compound; space group; method; calculated E_g [eV]
Si2Te3Se; I-4; hybrid DFT (HSE06); 2.44